Computed values

Task: estimate the r2SCAN result for Ba4Pd5PtP6 (Immm).
Answer: heat of formation -0.9 eV atom⁻¹

Task: estimate the HSE06 result for CsTlHg2S4 (I222).
Answer: calculated min. direct gap 2.71 eV, calculated band-gap energy (incl. SOC) 2.52 eV, calculated density 5.49 g/cm³ and energy relative to competing phases -5 meV atom⁻¹

Task: estimate the r2SCAN result for Sc2MoO6 (#136).
Answer: optical permittivity ε_opt 5.66, min ω_opt(Γ) 42 cm^-1, top of the phonon spectrum at Γ with the LO–TO correction applied 831 cm^-1, mean wavenumber of the polar vibrational modes 87 cm^-1 and smallest principal static dielectric constant 43.3

Task: estimate the HSE06 result for Pb3(BO3)2 (P-1).
Answer: volume 16 Å³ per atom

Q: What does strained cells' levels (r2SCAN, without spin-orbit coupling) give for Li2HgGeO4 (#121)?
A: The electron DP constant is 2.2 eV.

Task: estimate the r2SCAN+rVV10 result for the (111) surface of Er2GaS (#63).
Answer: work function Φ 3.4 eV

Q: What does r2SCAN give for ScInF6 (#148) (temperature: 100)?
A: The κL along c at 100 K (r2SCAN-BTE) is 14.83 W/(m·K).

Q: What does r2SCAN+D4 give for the (11-1) surface of GaS2 (P-1)?
A: The surface energy γ is 0.3 J m⁻².